Task: estimate the PET-OMat-S+D3(BJ) (machine-learned potential) result for ordered Zn₀.₅Cd₀.₅S₀.₂₅Se₀.₅Te₀.₂₅ in Amm2.
Answer: energy of formation -0.5 eV per atom

Task: estimate the PET-OMat-S (machine-learned potential) result for Ni6SnAs in P4/mmm.
Answer: elastic constant C44 81.48 GPa, Poisson's ratio (Hill average) 0.330, longitudinal speed of sound in a polycrystal 5.304 km/s, transverse speed of sound in a polycrystal 2.670 km/s and elastic Debye temperature 387.2 K

Task: estimate the OFR2 result for YCl (yttrium monochloride) in R3̄m (remark: doubtful: a missing or small moment may come from starting with too little spin, or none).
Answer: density of states within about 0.2 eV of the Fermi level 1.787 states/eV per atom and mean Fermi velocity 0.811 10⁵ m/s

Q: What does BLYP give for α-zirconium?
A: The density of states within about 0.4 eV of the Fermi level is 1.294 states/eV per atom.

Q: What does r²SCAN+D3(BJ) give for TaWV₂S₈ (tantalum tungsten vanadium sulfide) in Pmm2?
A: The lowest optical phonon at the zone centre (negative if imaginary) is 26.36 cm⁻¹.

Task: estimate the DFT-r2SCAN result for K2MgGeS4 in I-42m.
Answer: mean electronic relative permittivity 4.010, long-wavelength refractive index (mean over directions) 2.002 and birefringence (extraordinary less ordinary index) 0.122

Task: estimate the r²SCAN0 result for Ca₂HgO₃ (calcium mercury oxide) in R3̄m.
Answer: calculated band gap 4.5 eV

Task: estimate the PBEsol+DMFT result for 3R-molybdenum ditelluride in R3m (P = 3 GPa).
Answer: largest lasting moment of a d shell in the paramagnet 0.000 μB and largest instantaneous moment of a d shell 1.779 μB

Task: estimate the LMBJ result for tetragonal BaO2 in I4/mmm (-0.75% uniaxial strain along [001]).
Answer: calculated smallest direct gap 4.197 eV

Q: What does DFT-PBEsol give for YSc₂GaN₄ (yttrium scandium gallium nitride) in Pm?
A: The lowest optical phonon at the zone centre (negative if imaginary) is 83.83 cm⁻¹, the mean electronic relative permittivity is 7.084 and the long-wavelength refractive index (mean over directions) is 2.662.

Task: estimate the PET-OMAD-S (machine-learned potential) result for BGa₂InPSb₃ in Cm (in the InGa₂BAs₃P lattice) (remark: without LO-TO splitting).
Answer: top optical phonon 683 cm⁻¹

Task: estimate the GFN1-xTB (tight binding) result for Pd7Cd in Fm-3m (-2.4% uniaxial strain along [110]).
Answer: volume 16 Å³ per atom

Q: What does MACE-MPA-0 (machine-learned potential) give for BiInPTl in Cc?
A: The shear modulus (Hill average) is 12.56 GPa, the Young's modulus (Hill average) is 34.01 GPa, the highest zone-centre vibration of the computed cell is 280.4 cm⁻¹, the energy of mixing from In2PBi and Tl2PBi in the I-42d structure is -9.997 meV/atom, the Poisson's ratio (Hill average) is 0.354 and the longitudinal speed of sound in a polycrystal is 2.825 km/s.

Q: What does DFT-r2SCAN give for Cd3ZnSe3Te in P3m1 (remark: without LO-TO splitting)?
A: The top optical phonon is 217 cm⁻¹.

Task: estimate the r²SCAN+SOC result for TiV2Ga3 in Cmmm (-2.4% uniaxial strain along [010]).
Answer: density of states within about 0.2 eV of the Fermi level 0.483 states/eV per atom, energy relative to the unstrained cell 3.040 meV/atom and uniaxial stress, positive in tension -2.755 GPa

Task: estimate the MACE-MPA-0 (machine-learned potential) result for Hf3CN2 in Immm.
Answer: shear modulus (Hill average) 181.6 GPa, Young's modulus (Hill average) 451.9 GPa, Poisson's ratio (Hill average) 0.244, longitudinal speed of sound in a polycrystal 6.319 km/s, transverse speed of sound in a polycrystal 3.676 km/s and elastic Debye temperature 532.6 K